Calculated properties

PBEsol on r²SCAN+rVV10 geometries predicts that perovskite SrTiO3:Hf (1 Hf_Ti per 4 f.u.) ((111) film clamped to the lattice of SrRuO3, space group P1, pseudocubic axes a ≤ b ≤ c) (remark: this method missed its lab check; for one orientation of the dopants) has an optical permittivity along a of 5.68, an optical permittivity along b of 5.68 and an optical permittivity along c of 5.56.

rev-vdW-DF2//r²SCAN+rVV10 predicts that SiH4 on Si0.5Ge0.5(100) where every dimer has OH on its Si atom and H on its Ge atom, these alternating sides along the row (molecularly adsorbed at 0.82 per nm²) (remark: not checked against measurements; one random arrangement of the alloy) has an adsorption energy (negative if bound) of -0.27 eV.

harmonic transition-state theory on optB88-vdW//rev-vdW-DF2 predicts that cyclo[CH(SiH2)CHCHCHCH]* → cyclo[CH(SiH)CHCHCHCH]* + H* on the Sc/Si-terminated ScSi(010) surface (axes c < a < b) (remark: the same calculation in rev-vdW-DF2 missed its lab check on barriers; the program warned about an electronic state) has a log10 of the forward rate constant in s⁻¹ (200 °C) of 6.2, a log10 of the forward rate constant in s⁻¹ (300 °C) of 7.5, a log10 of the forward rate constant in s⁻¹ (400 °C) of 8.3 and a log10 of the backward rate constant in s⁻¹ (300 °C, per site at unit coverages) of 7.6.

harmonic transition-state theory on optB88-vdW//rev-vdW-DF2 gives SiCl2I_ads → SiClI_ads + Cl_ads on silicon-terminated CoSi2(111) (remark: the same calculation in rev-vdW-DF2 missed its lab check on barriers) a log10 of the forward rate constant in s⁻¹ (200 °C) of 9.0, a log10 of the forward rate constant in s⁻¹ (300 °C) of 9.7, a log10 of the forward rate constant in s⁻¹ (400 °C) of 10.1 and a log10 of the backward rate constant in s⁻¹ (300 °C, per site at unit coverages) of 10.5.

PBE0-D3(BJ)//ωB97X-D3(BJ) predicts that the electron-induced cleavage of a free CHF2CN molecule into neutral CHF2, the CN⁺ fragment ion and 2 outgoing electrons (parent molecule: difluoroacetonitrile) has a thermochemical threshold energy at 0 K of 18.76 eV.

r²SCAN+rVV10 gives the reaction Si-N + CH3OH → Si-OCH3 + H-N of one molecule with one Si-N bond in hydrogenated amorphous silicon carbonitride (SiCN:H) with 39% H (modelled as Si36N22C28H54) (at one 1.77 Å bond picked as typical, with the attacked Si bonded to 1 N and 3 C, and the leaving N to 3 Si at angles of 113° and 119° to the bond, at the transition state) (remark: the glass is a bond-switching model) a Bader charge of the attacked Si of 2.78 e, a Bader charge of the leaving N of -2.16 e, a Bader charge of the molecule's O of -1.29 e and a Bader charge of the transferred H of 0.57 e.

PBE0-D3(BJ)//ωB97X-D3(BJ) gives F-atom loss on electron ionization of gaseous RuOF4 (products: RuOF3⁺ + F + 2 e⁻) (remark: not checked against measurements) a thermochemical threshold energy at 0 K of 13.68 eV.

r²SCAN predicts that a pair made of a niobium substitutional on hafnium and an oxygen vacancy in baddeleyite-type HfO2 (O site type: 4 × Hf at mean 2.20 Å, spin polarization 2 μB at q = -1 and 1 μB at q = -2) (remark: this method missed its lab check) has a transition level above valence band (-1/-2) of 4.51 eV and a transition level below conduction band (-1/-2) of 0.07 eV.

transition-state theory on HSE06-D3(BJ)//r²SCAN+rVV10 gives the reaction OH* + MeSO3H → O3SMe* + H2O (MeSO3H = methanesulfonic acid) on methylated a-SiO2 slab modeling SiOCH, bearing 2.8 Si-CH3 groups and 1.4 OH groups per nm² (1.45 nm² slab cell, gas phase at 10 Pa) (remark: r2SCAN+rVV10 missed its lab check on sticking probabilities; a higher saddle may lie on the way; a lower path may exist; one patch of a glass that a learned potential made; the saddle covers only part of the step; the slab may have a lower form) a Arrhenius activation energy of the reaction from the adsorbed state (250 °C) of 1.05 eV, a log10 of the rate constant of the reaction from the adsorbed state in s⁻¹ (250 °C) of 2.2, a log10 of the reverse rate constant in s⁻¹ (250 °C) of 3.8 and a log10 of the reaction probability per collision (250 °C) of -6.3.

r²SCAN gives a suspended (100)-oriented film, 1.04 nm in thickness, of AlRu (Pm-3m, cubic) (thickness 7 atomic layers, two Al-terminated surfaces, plus an ordered top-side Cl adlayer, areal density 5.6 at./nm², T = 300 K, I ∥ [010]) (remark: not checked against measurements) a ballistic conductance per width (Fermi level shifted by -0.2 eV) of 11.8 G₀/nm, a ballistic conductance per width (Fermi level shifted by -0.1 eV) of 11.3 G₀/nm, a ballistic conductance per width (Fermi level shifted by +0.1 eV) of 8.21 G₀/nm and a ballistic conductance per width (Fermi level shifted by +0.2 eV) of 7.61 G₀/nm.

r²SCAN predicts that NaSn5 (P-421m) (r2SCAN structure) has a ballistic conductance per area (across the (001) plane) of 0.0338 ×10¹⁵ S/m², a ballistic conductance per area (across the (100) plane) of 0.277 ×10¹⁵ S/m², a ballistic conductance per area (across the (110) plane) of 0.324 ×10¹⁵ S/m², a ballistic conductance per area (across the (101) plane) of 0.230 ×10¹⁵ S/m² and a ballistic conductance per area (across the (111) plane) of 0.293 ×10¹⁵ S/m².

r²SCAN on r²SCAN+rVV10 geometries gives B in place of Al at the 180° domain wall on (10-10) in wurtzite AlN (the zigzag inversion boundary IDB*, at -2% biaxial strain across the polar axis, charge 0, one defect per 92 Å² of wall, wall moving held flat) (remark: not checked against measurements) a barrier for the wall to step through the defect (easier direction) of 3.414 eV, a barrier for the wall to step through the defect (harder direction) of 3.536 eV, a highest overall climb for the wall to pass the defect (easier direction) of 4.036 eV, a highest overall climb for the wall to pass the defect (harder direction) of 4.036 eV and a barrier for the same area of wall without the defect of 3.798 eV.